DFT results

* Au diffusion along the Σ9 (221)[1-10] STGB in fcc Cu: r2SCAN meta-GGA (remark: this method missed its lab check) energy of the substitutional Au above the most stable state of Au there 0.00 eV, energy of the pair of substitutional Au and a vacancy on Cu sites above the most stable state of Au there 0.20 eV, energy of the Au interstitial or interstitialcy above the most stable state of Au there 0.91 eV